Calculated properties

Task: estimate the r2SCAN meta-GGA result for an O interstitial (O_i) in TaSi2 in P6222, No. 180 (alternative low-energy configuration, O coordinated to 2 Si and 2 Ta, 1.40 Å from the closest Si site of the defect-free lattice).
Answer: closest O-Si contact 1.71 angstrom and closest O-Ta contact 2.08 angstrom